First-principles data

Compound	Symmetry	System	Theory	Remark	Result	experiment
B1 TaC	-	biaxially strained by -2.4% in the (001) plane, cell otherwise fixed	PBE	-	lowest optical phonon frequency at Γ (imaginary shown as negative) 528.9 1/cm	-
Sn5Ge4Si	#160	-	SevenNet-l3i5 (machine-learned potential)	-	polycrystalline shear modulus in the Voigt-Reuss-Hill approximation 15.43 GPa; Young's modulus (Voigt–Reuss–Hill average) 41.79 GPa; C11 67.15 GPa; C12 36.88 GPa; C13 37.21 GPa; C33 73.91 GPa	-
CaMn2Se3	P-3m1	-	r²SCAN	not the ground state	magnetic moment 1.67 Bohr magnetons per atom	-
Ba2Si	#225	-	PBE	doubtful: the gap is so narrow that the bands may be crossed or inverted	calculated energy gap 0.04 eV	-
PbCd2Se3	#44	-	PBE	-	E_form -0.53 eV atom⁻¹	-
B5AlP4As2	#8	-	GFN1-xTB (tight binding)	-	lowest optical phonon frequency at Γ (imaginary shown as negative) 132.0 1/cm	-
Ag5PS4I2	#38	(001) biaxial strain, ε = +2%	revPBE+D3(BJ)	-	strain energy 2.370 meV per atom; average in-plane stress (tensile positive) 0.797 GPa	-
wurtzite CdTe	P63mc	-	PBE	-	C33 62.36 GPa; C44 10.89 GPa; Hill-averaged Poisson ratio 0.336; polycrystalline longitudinal sound velocity 3.083 km/s; transverse wave speed c_T in a polycrystalline solid 1.534 km/s; Debye temperature from elastic constants 154.8 K	CdTe (F-43m): Poisson's ratio 0.4; CdTe (sphalerite, F-43m): Debye temperature 163 K (0 K); CdTe (zincblende, F-43m): longitudinal speed of sound 3.4 km/s (300 K), transverse speed of sound 1.7 km/s (300 K)
MgCd4ZnS6	#156	(10-10) biaxial strain, ε = +2.4%	GLLB-SC	-	calculated energy gap 2.49 eV	-
RuAl2	#139	15 GPa	PBEsol	without LO-TO splitting	highest optical phonon frequency at Γ 492 1/cm	-
rock-salt TiN	Fm-3m	+0.5% uniaxial strain along [110]	PBE	-	density of electronic states g(E) within roughly 0.2 eV on either side of the Fermi level 0.430 states/eV per atom; average Fermi velocity 6.931 10⁵ m/s; strain energy 0.289 meV per atom; applied uniaxial stress (σ > 0 for tension) 2.174 GPa	-
MnBi	P63/mmc	+2.4% biaxial strain in the (0001) plane, other dimensions held	PBEsol	-	mean nearest-neighbour distance 2.838 Å; distance from manganese to the closest atom in its first coordination shell 2.816 Å; maximum first-shell Mn–neighbour separation r_max 2.861 Å	-
W2SSe3	P-6m2	P-6m2 order with 15% unlike pairs	PET-OMat-S+D3(BJ) (machine-learned potential)	-	mean atomic volume 19.4 A^3/atom	-
HfNb2O6	#21	-	HSE06	-	calculated energy gap 0.00 eV	-
alpha-LiAlO2	-	-	PBE	-	ε_s 12.4	-
Ge3SiO8	#148	(0001) biaxial strain, ε = +1.2%	rigid-ion Morse (force field)	-	strain energy 3.868 meV per atom; average in-plane stress (tensile positive) 5.851 GPa	-
BAlAsSb	#156	-	revPBE	-	density of electronic states g(E) within roughly 0.2 eV on either side of the Fermi level 0.224 states/eV per atom; average Fermi velocity 4.524 10⁵ m/s	-
rutile NiF2	#136	(001) biaxial strain, ε = -1.6%	PBE+U	-	maximum site-projected spin moment 1.766 Bohr magnetons	unstrained NiF2 (tetragonal, P42/mnm): ordered moment 2 μB (for Ni, 23 K)
SrZrB4C4	P4/m	-	PET-OMAD-S (machine-learned potential)	-	polycrystalline shear modulus in the Voigt-Reuss-Hill approximation 126.7 GPa; Young's modulus (Voigt–Reuss–Hill average) 306.7 GPa; C11 506.3 GPa; C12 186.2 GPa; C13 51.34 GPa; C33 206.3 GPa	-
Sn2Si3Ge4C	#156	2 GPa	PBE	doubtful: the k-mesh, or the interpolation on it, may be too coarse	N(E_F) 0.262 states/eV per atom	-
NbFeP	#216	-	BLYP	-	directionally averaged hole effective mass (harmonic mean) 0.940 m_e; polycrystalline shear modulus in the Voigt-Reuss-Hill approximation 91.59 GPa; Young's modulus (Voigt–Reuss–Hill average) 235.5 GPa; C11 304.7 GPa; C12 122.6 GPa	-
Na2BiSbO6	#146	biaxially strained by +1% in the (0001) plane, cell otherwise fixed	SCAN	doubtful	directionally averaged hole effective mass (harmonic mean) 5.676 m_e	-
YScGaN3	Imm2	-	PBE	-	conduction-band effective mass 0.35 m_e	-
InGaO3	#148	-	PBEsol	-	conduction-band effective mass 0.18 m_e	-